{"compound": "Sn₂CaPbO₆", "space_group": "P4/mmm, #123", "method": "HSE06", "calculated band gap [eV]": 3.35}
{"compound": "TiSi₃O₈", "space_group": "P2/m, #10", "method": "r2SCAN", "orientationally averaged effective hole mass (harmonic average) [m_0]": 1.561, "isotropic shear modulus μ (Hill approximation) [GPa]": 190.1, "isotropic Young's modulus in the Voigt–Reuss–Hill (VRH) scheme [GPa]": 467.5, "Voigt-Reuss-Hill Poisson ratio ν_VRH": 0.230, "aggregate compressional wave velocity VP [km s⁻¹]": 11.26}